DFT results

Crystal  Space group  Theory  Result
Bi₂TaTi₄  I4/mcm  r2SCAN meta-GGA  mean spins with what they induce (Ti) 0.52 μB
YScCoRu  F-43m  r2SCAN meta-GGA  mean spins with what they induce (Co) 0.79 μB
LaNi₂Pt₃  P6/mmm  r2SCAN meta-GGA  mean spins with what they induce (Ni) 0.48 μB